DFT results

MgGa2Al2(100) (space group I4/mmm) (4.1 Å thick film) was studied in r2SCAN+SOC, where its surface formation energy equals 0.83 J/m^2.
BaCuCoF6(100) (space group C2) (8.4 Å thick film) was studied in PBEsol, where its surface formation energy equals 0.35 J/m^2.
The (010) surface of TaWMo2 (space group Immm) (9.0 Å film) was studied in PET-OMat-S (machine-learned potential), where its surface formation energy equals 2.86 J/m^2.
Ni2CuSn4(10-11) (space group R-3m) (10.7 Å thick film) was studied in LDA, where its surface formation energy equals 1.16 J/m^2.
A (101) slab of iron indium selenide (FeIn2Se4) (space group I-42m) (15.4 Å thick film) was studied in PBEsol, where its surface formation energy equals 0.45 J/m^2.
Within PET-OMat-S (machine-learned potential), VCrRuGa(110) (space group F-43m) (8.4 Å thick film) is found to have a surface formation energy of 2.03 J/m^2.
Within LDA, Pd4NiIn5(110) (space group P4/mmm) (6.8 Å thick film) (remark: doubtful: it includes the strain energy of another functional's geometry) is found to have a surface formation energy of 1.23 J/m^2.
Within SOGGA, Ti6Sn2O(0001) (space group P-3m1) (4.7 Å thick film) (remark: doubtful: it includes the strain energy of another functional's geometry) is found to have a surface formation energy of 2.04 J/m^2.
Rb2CdFCl3(100) (space group Immm) (11.1 Å thick film) was studied in HSE06, where its surface formation energy equals 0.24 J/m^2.
Within PBEsol, the (100) surface of NbPt3 (space group Pmmn) (4.6 Å film) is found to have a surface formation energy of 2.11 J/m^2.
The (110) surface of Sr2SbBr (space group I41/amd) (9.2 Å film) was studied in HSE06, where its surface formation energy equals 0.60 J/m^2.
Within r2SCAN, the (110) surface of Ta2WMn (space group P4/mmm) (6.6 Å film) (remark: doubtful) is found to have a surface formation energy of 2.82 J/m^2.
NbRh8(100) (space group I4/mmm) (8.1 Å thick film) was studied in SevenNet-l3i5 (machine-learned potential), where its surface formation energy equals 1.99 J/m^2.
MgTaPt2(110) (space group P4/mmm) (8.1 Å thick film) was studied in MACE-MPA-0 (machine-learned potential), where its surface formation energy equals 1.69 J/m^2.
Within BEEF-vdW, Sc2IrCo(110) (space group Fm-3m) (8.9 Å thick film) (remark: doubtful: it includes the strain energy of another functional's geometry) is found to have a surface formation energy of 1.86 J/m^2.
Within LDA, the (010) surface of Sc2ZrCoCu2Al3 (space group Amm2) (22.6 Å film) (remark: doubtful: it includes the strain energy of another functional's geometry) is found to have a surface formation energy of 1.72 J/m^2.
Within LDA, RbNa2Bi(110) (space group Fm-3m) (16.9 Å thick film) (remark: doubtful: it includes the strain energy of another functional's geometry) is found to have a surface formation energy of 0.40 J/m^2.
LiSnS2(11-20) (space group R-3m) (9.4 Å thick film) was studied in PBEsol, where its surface formation energy equals 0.30 J/m^2.
LaPd8In2(010) (space group P-1) (6.2 Å thick film) was studied in r2SCAN+SOC (remark: doubtful: it includes the strain energy of another functional's geometry), where its surface formation energy equals 1.34 J/m^2.
The (111) surface of Ba2OsH6 (space group Fm-3m) (18.4 Å film) was studied in PBEsol, where its surface formation energy equals 0.42 J/m^2.
Ba2HfO4(001) (space group I4/mmm) (13.3 Å thick film) was studied in r2SCAN, where its surface formation energy equals 0.59 J/m^2.
The (100) surface of PtCu3 (space group I4/mmm) (7.4 Å film) was studied in r2SCAN, where its surface formation energy equals 1.89 J/m^2.
Within r2SCAN, the (010) surface of Au6Ag2Ge (space group Cmmm) (21.1 Å film) is found to have a surface formation energy of 0.98 J/m^2.
The (110) surface of Pd8In (space group I4/mmm) (11.8 Å film) was studied in BEEF-vdW (remark: doubtful: it includes the strain energy of another functional's geometry), where its surface formation energy equals 1.42 J/m^2.
Within HSE06, AlB2-type scandium diboride(10-11) (space group P6/mmm) (12.8 Å thick film) (remark: doubtful: it includes the strain energy of another functional's geometry) is found to have a surface formation energy of 2.53 J/m^2.
Within HSE06, Zn7Al(100) (space group I4/mmm) (9.7 Å thick film) (remark: doubtful: it includes the strain energy of another functional's geometry) is found to have a surface formation energy of 0.94 J/m^2.
Within r2SCAN, TaPt(001) (space group Pmma) (5.0 Å thick film) is found to have a surface formation energy of 2.41 J/m^2.
Ag4Zn2Ga5(001) (space group C2/m) (12.6 Å thick film) was studied in PBEsol, where its surface formation energy equals 1.01 J/m^2.
Within HSE06, MgRh2(10-10) (space group P63/mmc) (13.2 Å thick film) (remark: doubtful: it includes the strain energy of another functional's geometry) is found to have a surface formation energy of 1.64 J/m^2.
TaNb6Mo2(100) (space group C2/m) (19.5 Å thick film) was studied in HSEsol (remark: doubtful: it includes the strain energy of another functional's geometry), where its surface formation energy equals 3.21 J/m^2.
AlNbC2(11-20) (space group R-3m) (9.3 Å thick film) was studied in HSE06 (remark: doubtful: it includes the strain energy of another functional's geometry), where its surface formation energy equals 2.85 J/m^2.
Within r2SCAN, BaLa3(10-10) (space group R-3m) (10.8 Å thick film) is found to have a surface formation energy of 0.59 J/m^2.